Simulation summary

Calculations on tungsten(IV) oxide (P42/mnm) (cell parameters taken from CrO2) with PBE yield an average nearest-neighbor distance ⟨dNN⟩ of 1.859 angstrom and a mean W-site bond distance (CN = 6) of 1.918 angstrom.
Calculations on a nanosheet of FeClBr with PBEsol yield an average nearest-neighbor distance ⟨dNN⟩ of 2.480 angstrom, an out-of-plane distance between the outermost atoms of 2.887 angstrom, a unit-cell edge length a of 3.533 angstrom and a mean Fe-site bond distance (CN = 6) of 2.500 angstrom.
Calculations on ordered Ga0.75Al0.25P (Amm2) ((001)-plane biaxial strain: +2%, cell clamped out of plane) with PBE yield an average nearest-neighbor distance ⟨dNN⟩ of 2.414 angstrom, a minimum first-shell distance around Al of 2.410 angstrom and a maximum distance from Al to its first-shell neighbors of 2.411 angstrom.
With PBEsol, we obtain for RbCl (Pm-3m) (+2.4% biaxial strain in the (110) plane, other dimensions held) an average nearest-neighbor distance ⟨dNN⟩ of 3.394 angstrom, a minimum first-shell distance around Rb of 3.394 angstrom and a maximum distance from Rb to its first-shell neighbors of 3.448 angstrom.
Calculations on CuAg3Co2 (P2/m) (strained +2.25% in shear between [100] and [010]) with PBEsol yield an average nearest-neighbor distance ⟨dNN⟩ of 2.560 angstrom, a minimum first-shell distance around Ag of 2.611 angstrom and a maximum distance from Ag to its first-shell neighbors of 2.858 angstrom.
Calculations on a sheet of TiMoTe4 with PBE yield an average nearest-neighbor distance ⟨dNN⟩ of 2.756 angstrom, an out-of-plane distance between the outermost atoms of 4.178 angstrom, a unit-cell edge length a of 3.360 angstrom, a cell parameter along the b axis of 6.574 angstrom and a mean Ti-site bond distance (CN = 8) of 2.859 angstrom.
With PBE, we obtain for palladium difluoride (I41/amd) (cell parameters taken from PdO2) an average nearest-neighbor distance ⟨dNN⟩ of 2.009 angstrom and a mean F-site bond distance (CN = 3) of 2.247 angstrom.
With PBEsol, we obtain for Zr2CB (P4/mmm) (on the lattice of Zr2CN) an average nearest-neighbor distance ⟨dNN⟩ of 2.306 angstrom and a mean B-site bond distance (CN = 6) of 2.307 angstrom.
With PBEsol, we obtain for RhFeGe (P-62m) (strained +4.5% in shear between [11-20] and [1-100]) an average nearest-neighbor distance ⟨dNN⟩ of 2.450 angstrom, a minimum first-shell distance around Ge of 2.380 angstrom and a maximum distance from Ge to its first-shell neighbors of 2.664 angstrom.
Calculations on a nanosheet of In6SSe2Te6 with PBE yield an average nearest-neighbor distance ⟨dNN⟩ of 2.830 angstrom, an out-of-plane distance between the outermost atoms of 6.969 angstrom, a unit-cell edge length a of 7.165 angstrom and a mean In-site bond distance (CN = 6) of 2.964 angstrom.
Calculations on rutile-type zinc(II) fluoride ([100] axis strained by +1.6%, remaining dimensions unchanged) with PBEsol yield an average nearest-neighbor distance ⟨dNN⟩ of 2.048 angstrom, a minimum first-shell distance around F of 2.048 angstrom and a maximum distance from F to its first-shell neighbors of 2.049 angstrom.
With PBEsol, we obtain for AgAuSb (P4/nmm) (cell parameters taken from AuCuSb) an average nearest-neighbor distance ⟨dNN⟩ of 2.647 angstrom and a mean Ag-site bond distance (CN = 9) of 2.841 angstrom.
With PBE, we obtain for sodium thiochromite (R-3m) (cell parameters taken from NaCrSe2) an average nearest-neighbor distance ⟨dNN⟩ of 2.655 angstrom and a mean S-site bond distance (CN = 3) of 2.517 angstrom.
Calculations on IrAl (R-3m) (cell parameters taken from AlCu) with r²SCAN yield an average nearest-neighbor distance ⟨dNN⟩ of 2.586 angstrom and a mean Ir-site bond distance (CN = 12) of 2.664 angstrom.
Calculations on Hf2CSi (R-3m) (+1.12% shear strain between [11-20] and [0001]) with PBE yield an average nearest-neighbor distance ⟨dNN⟩ of 2.408 angstrom, a minimum first-shell distance around C of 2.283 angstrom and a maximum distance from C to its first-shell neighbors of 2.286 angstrom.
With PBEsol, we obtain for a nanosheet of BiSbS3 an average nearest-neighbor distance ⟨dNN⟩ of 2.722 angstrom, an out-of-plane distance between the outermost atoms of 6.536 angstrom, a unit-cell edge length a of 3.921 angstrom and a S-site bond distance averaged over the first neighbor shell of 2.797 angstrom.
With PBEsol, we obtain for CuPb2N2 (I4/mmm) (cell parameters taken from Pb2ZnN2) an average nearest-neighbor distance ⟨dNN⟩ of 2.018 angstrom and a mean Cu-site bond distance (CN = 2) of 1.804 angstrom.
Calculations on ordered Mo0.5W0.5Te2 (C2/m) ([010] axis strained by -1.5%, remaining dimensions unchanged) with rVV10 yield an average nearest-neighbor distance ⟨dNN⟩ of 2.758 angstrom, a minimum first-shell distance around Mo of 2.756 angstrom and a maximum distance from Mo to its first-shell neighbors of 2.769 angstrom.
With LDA, we obtain for RuNiGa2 (P4/mmm) (+4.5% shear strain between [100] and [001]) an average nearest-neighbor distance ⟨dNN⟩ of 2.474 angstrom, a minimum first-shell distance around Ni of 2.460 angstrom and a maximum distance from Ni to its first-shell neighbors of 2.972 angstrom.
Calculations on MgZnO2 (P3m1) (+1.5% biaxial strain in the (0001) plane, other dimensions held) with PBE yield an average nearest-neighbor distance ⟨dNN⟩ of 2.016 angstrom, a minimum first-shell distance around Zn of 2.025 angstrom and a maximum distance from Zn to its first-shell neighbors of 2.030 angstrom.
With PBE+D3(BJ), we obtain for WMo3S8 (Cm) (+1.5% uniaxial strain along [001], other dimensions held) an average nearest-neighbor distance ⟨dNN⟩ of 2.404 angstrom, a minimum first-shell distance around S of 2.402 angstrom and a maximum distance from S to its first-shell neighbors of 2.421 angstrom.
With r²SCAN, we obtain for ordered Zr0.5Ti0.5MoSi2 (Pmm2) ([001] axis strained by +2%, remaining dimensions unchanged) an average nearest-neighbor distance ⟨dNN⟩ of 2.580 angstrom, a minimum first-shell distance around Mo of 2.504 angstrom and a maximum distance from Mo to its first-shell neighbors of 2.600 angstrom.
With PBEsol, we obtain for Au8PdMg3 (P-4m2) (cell parameters taken from Mg3PdCu8) an average nearest-neighbor distance ⟨dNN⟩ of 2.541 angstrom and an Au-site bond distance averaged over the first neighbor shell of 2.558 angstrom.
With PBE+D3(BJ), we obtain for ordered Hf0.5Zr0.5S1.5Se0.5 (P3m1) ((0001)-plane biaxial strain: +3.6%, cell clamped out of plane) an average nearest-neighbor distance ⟨dNN⟩ of 2.597 angstrom, a minimum first-shell distance around Se of 2.712 angstrom and a maximum distance from Se to its first-shell neighbors of 2.712 angstrom.
With PBE, we obtain for RuCo4Si10 (Immm) (+1.5% biaxial strain in the (001) plane, other dimensions held) an average nearest-neighbor distance ⟨dNN⟩ of 2.352 angstrom, a minimum first-shell distance around Co of 2.340 angstrom and a maximum distance from Co to its first-shell neighbors of 2.362 angstrom.
With PBEsol, we obtain for VHfO4 (Pc) (cell parameters taken from HfWO4) an average nearest-neighbor distance ⟨dNN⟩ of 1.919 angstrom and a mean V-site bond distance (CN = 7) of 2.088 angstrom.
Calculations on Pt3Gd (Pm-3m) (cell parameters taken from GdIr3) with PBEsol yield an average nearest-neighbor distance ⟨dNN⟩ of 2.842 angstrom and a mean Pt-site bond distance (CN = 12) of 2.842 angstrom.
With rev-vdW-DF2, we obtain for SnW3S7Se (P3m1) (cell parameters taken from W3VS7Se) an average nearest-neighbor distance ⟨dNN⟩ of 2.452 angstrom and a mean Sn-site bond distance (CN = 6) of 2.522 angstrom.
With r²SCAN, we obtain for SnPbF2Br2 (P4mm) (cell parameters taken from PbSnF2Cl2) an average nearest-neighbor distance ⟨dNN⟩ of 2.672 angstrom and a mean Br-site bond distance (CN = 13) of 3.313 angstrom.
With PBE, we obtain for ordered Ba0.5Ca0.5TiO3 (P4mm) ((001)-plane biaxial strain: +2%, cell clamped out of plane) an average nearest-neighbor distance ⟨dNN⟩ of 2.034 angstrom, a minimum first-shell distance around Ca of 2.375 angstrom and a maximum distance from Ca to its first-shell neighbors of 2.375 angstrom.
Calculations on a nanosheet of GaAuSSe with PBE yield an average nearest-neighbor distance ⟨dNN⟩ of 2.473 angstrom, an out-of-plane distance between the outermost atoms of 4.601 angstrom, a unit-cell edge length a of 3.881 angstrom and a mean Au-site bond distance (CN = 4) of 2.497 angstrom.
Calculations on ZrHf2Se4Te2 (P3m1) ((0001)-plane biaxial strain: +2%, cell clamped out of plane) with r2SCAN+D3(BJ) yield an average nearest-neighbor distance ⟨dNN⟩ of 2.758 angstrom, a minimum first-shell distance around Te of 2.864 angstrom and a maximum distance from Te to its first-shell neighbors of 2.865 angstrom.